GaO6Sc3 (No. 146), -3% biaxial strain in the (11-20) plane by r2SCAN meta-GGA -> lattice parameter c 13.64 Å, mass per unit volume 4.599 g/cc, mean nearest-neighbour (NN) spacing 1.991 Å, smallest first-neighbour distance of scandium 2.016 Å, longest Sc bond length in the first coordination shell 2.220 Å, strain component in the direction normal to (11-20) 2.573 %
ordered Mo0.75W0.25Te2 (No. 44) by DFT (PBE) (remark: doubtful) -> electron effective mass m* 0.51 m_0
Se4SnZr (No. 74) by r2SCAN meta-GGA -> mass per unit volume 5.356 g/cc, mean nearest-neighbour (NN) spacing 2.699 Å, lattice parameter along the a axis 7.644 Å, length of lattice vector b 7.707 Å, lattice parameter c 11.07 Å, average distance from the Zr site to its 6 nearest neighbors 2.712 Å
erniggliite (As2S6SnTl2) by SevenNet-0 (machine-learned potential) -> formation enthalpy -0.31 eV per atom
ordered Mg0.5Hg0.5Se0.5Te0.5 (No. 160) by PET-OMat-S (machine-learned potential) -> average volume per atom 31.9 Å3/atom
Si5Ge2CSn2 (Imm2), at 1.5 GPa by DFT (PBEsol) -> average volume per atom 20.4 Å3/atom
ordered NiGe0.25Si0.75 (No. 6) by DFT-LDA -> density of electronic states g(E) within roughly 0.2 eV on either side of the Fermi level 0.300 states/eV per atom
Hf3Fe4Ge4 (Immm) by DFT (PBE) -> formation enthalpy -0.45 eV per atom
Sc2AlGaN4 (P-1), P-1 order with 80% unlike pairs by DFT (PBE) -> average volume per atom 10.4 Å3/atom
AlBP2 (No. 156), -1% biaxial strain in the (0001) plane by DFT (PBEsol) (remark: doubtful: the gap is so narrow that the bands may be inverted) -> directionally averaged hole effective mass (harmonic mean) 0.435 m_0
CrF12K4Pt (No. 166), +1.5% biaxial strain in the (0001) plane, other dimensions held by DFT (PBE) -> maximum site-projected spin moment 1.606 μB, strain energy 0.852 meV per atom, average in-plane stress (tensile positive) 0.512 GPa
LaYCr2O6 (R3), at 7.5 GPa by RPBE -> net magnetic moment μ 0.00 Bohr magnetons per atom